Compound & Case & Theory & Remark & Result \\
\hline
amorphous HfO$_{2}$ with a surface OH density of 6.7 nm⁻² & Cl atom (bonded to Al, and to Hf of the surface) of intact adsorbed AlMeCl2, adsorbate coverage of 0.84 per nm² & r2SCAN ΔSCF on r2SCAN+rVV10 geometries & its lab check passed, but had no case like this; one small patch, and a learned potential made the glass; partly dissociated, with a bond stretched by over 18% & BE(Cl 2p3/2) relative to E$_{vac}$ of the surface prior to adsorption (single-line experimental calibration) 202.50 eV \\
Ir(111) (clean surface) & Cl atom (bonded to 3 Ir of the surface) of the adsorbed product of the step WCl5 → WCl4* + Cl*, adsorbate coverage of 0.98 per nm² & RPBE ΔSCF on r2SCAN+rVV10 geometries & its lab check passed, but had no case like this; the product may have lower forms & Cl 2p3/2 core-level binding energy (CLBE, Fermi-level reference, aligned to one measured peak) 198.73 eV \\
Ag(111) (clean surface) & Cl atom (in Cl4Mo; bonded to Mo, and to 2 Ag of the surface) of the adsorbed product of the step MoCl5 → MoCl4* + Cl*, adsorbate coverage of 0.87 per nm² & r2SCAN ΔSCF on r2SCAN+rVV10 geometries & its lab check passed, but had no case like this; may be in another magnetic state; the product may have lower forms & Cl 2p3/2 core-level binding energy (CLBE, Fermi-level reference, aligned to one measured peak) 196.47 eV \\
Co(0001) (clean surface) & Cl atom (in Cl4W; bonded to W, and to Co of the surface; one of 2 alike) of reacted WCl6 (split into Cl4W (on Co) and 2 × Cl (on Co)), adsorbate coverage of 1.19 per nm² & PBEsol ΔSCF on r2SCAN+rVV10 geometries & its lab check passed, but had no case like this; other products may be lower & Cl 2p3/2 core-level binding energy (CLBE, Fermi-level reference, aligned to one measured peak) 198.64 eV \\
unpassivated Si(111) surface in the 2×2 adatom–rest-atom structure & Cl atom (bonded to Si of the surface) of reacted BCl3 (split into BCl2 (on Si) and Cl (on Si)), adsorbate coverage of 0.65 per nm² & r2SCAN ΔSCF on r2SCAN+rVV10 geometries & its lab check passed, but had no case like this; the real surface's full reconstruction is left out; other products may be lower & BE(Cl 2p3/2) relative to E$_{vac}$ of the surface prior to adsorption (single-line experimental calibration) 204.02 eV \\
bixbyite (Ia-3) Y$_{2}$O$_{3}$ with a hydroxylated (111) face carrying bridging OH at an areal density of 3.1 nm⁻² & Cl atom (bonded to 2 Y of the surface) of reacted MoO2Cl2 (split into ClMoO2 (on O and Y) and Cl (on Y)), adsorbate coverage of 0.52 per nm² & PBEsol ΔSCF on r2SCAN+rVV10 geometries & its lab check passed, but had no case like this; other products may be lower & BE(Cl 2p3/2) relative to E$_{vac}$ of the surface prior to adsorption (single-line experimental calibration) 201.91 eV \\
Ru(0001), with a quarter layer of O in hcp hollows (2×2) & Cl atom (in Cl4W; bonded to W, and to 2 Ru of the surface; Cl-W 2.75 Å, Cl-surface Ru 2.52 Å) of reacted WCl6 (split into Cl4W (on O and Ru) and 2 × Cl (on Ru)), coverage 0.99 per nm² & r2SCAN ΔSCF on r2SCAN+rVV10 geometries & its lab check passed, but had no case like this; other products may be lower & Cl 2p3/2 core-level binding energy (CLBE, Fermi-level reference, aligned to one measured peak) 198.43 eV \\
Cu(100) (clean surface) & Cl atom (in ClH2Si; bonded to Si) of the adsorbed product of the step SiH2Cl2 → SiH2Cl* + Cl*, adsorbate coverage of 0.99 per nm² & r2SCAN ΔSCF on r2SCAN+rVV10 geometries & its lab check passed, but had no case like this; the product may have lower forms & Cl 2p3/2 core-level binding energy (CLBE, Fermi-level reference, aligned to one measured peak) 199.02 eV \\
clean (0001) surface of hexagonal La$_{2}$O$_{3}$ & Cl atom (bonded to 2 La of the surface) of reacted SiH2Cl2 (split into ClH2Si (on La and O) and Cl (on La)), adsorbate coverage of 0.83 per nm² & r2SCAN ΔSCF on r2SCAN+rVV10 geometries & its lab check passed, but had no case like this; other products may be lower; a little less sure, as it converged slowly & BE(Cl 2p3/2) relative to E$_{vac}$ of the surface prior to adsorption (single-line experimental calibration) 202.41 eV \\
bare anatase TiO2(101) & Cl atom (in ClH2Si; bonded to Si, and to Ti of the surface) of reacted SiH2Cl2 (split into ClH2Si (on O and Ti) and Cl (on Ti)), coverage 0.86 per nm² & r2SCAN ΔSCF on r2SCAN+rVV10 geometries & its lab check passed, but had no case like this; other products may be lower & BE(Cl 2p3/2) relative to E$_{vac}$ of the surface prior to adsorption (single-line experimental calibration) 205.01 eV \\
Cl-terminated Si$_{0.5}$Ge$_{0.5}$(100)-(2×1) (one Cl per dimer atom) & surface Cl atom (bonded to Al of the adsorbate; 0.4 Å below the adsorbate-free surface's top heavy atom) beside reacted AlMe2Cl (split into CH3AlCl2 (with Cl from the slab, on Cl) and CH3 (on Si)), adsorbate coverage of 0.82 per nm² & PBEsol ΔSCF on r2SCAN+rVV10 geometries & its lab check passed, but had no case like this; one random arrangement of the alloy; other products may be lower & BE(Cl 2p3/2) relative to E$_{vac}$ of the surface prior to adsorption (single-line experimental calibration) 204.09 eV \\
(101) surface of α-cristobalite SiO$_{2}$ with a single-silanol density of 4.9 nm⁻² & Cl atom (in Cl2Zr; bonded to Zr; one of 2 alike) of the adsorbed product of the step O-H* + O-ZrCl3* → (O)2ZrCl2* + HCl (earlier: ZrCl4 binds at O-H and loses Cl as HCl), adsorbate coverage of 0.61 per nm² & HSE06 ΔSCF on r2SCAN+rVV10 geometries & its lab check passed, but had no case like this; the product may have lower forms & BE(Cl 2p3/2) relative to E$_{vac}$ of the surface prior to adsorption (single-line experimental calibration) 205.02 eV \\
bare (0001)-oriented β-Si$_{3}$N$_{4}$ surface & Cl atom (bonded to Si of the surface; one of 2 alike) of reacted Cl2 (split into 2 × Cl (on Si)), adsorbate coverage of 0.67 per nm² & HSE06 ΔSCF on r2SCAN+rVV10 geometries & its lab check passed, but had no case like this; the surface is metastable, as it has a lower form; other products may be lower & BE(Cl 2p3/2) relative to E$_{vac}$ of the surface prior to adsorption (single-line experimental calibration) 204.75 eV \\
pristine ($\bar{1}$11) facet of m-ZrO$_{2}$ & Cl atom (bonded to 2 Zr of the surface) of reacted PCl3 (split into Cl2P (on O and Zr) and Cl (on Zr)), adsorbate coverage of 0.75 per nm² & PBEsol ΔSCF on r2SCAN+rVV10 geometries & its lab check passed, but had no case like this; other products may be lower & BE(Cl 2p3/2) relative to E$_{vac}$ of the surface prior to adsorption (single-line experimental calibration) 203.35 eV \\
AlN(10-10), with one NH2 on each top Al and one H on each top N & Cl atom (bonded to Si; accepting 2 H bonds from N; one of 2 alike) of intact adsorbed SiCl4, coverage 1.08 per nm² & PBEsol ΔSCF on r2SCAN+rVV10 geometries & its lab check passed, but had no case like this & BE(Cl 2p3/2) relative to E$_{vac}$ of the surface prior to adsorption (single-line experimental calibration) 202.47 eV \\
Mo(110) (clean surface) & Cl atom (bonded to 3 Mo of the surface; one of 4 alike) of reacted WCl6 (split into Cl2W (on Mo) and 4 × Cl (on Mo)), adsorbate coverage of 0.89 per nm² & RPBE ΔSCF on r2SCAN+rVV10 geometries & its lab check passed, but had no case like this; other products may be lower & Cl 2p3/2 core-level binding energy (CLBE, Fermi-level reference, aligned to one measured peak) 199.38 eV \\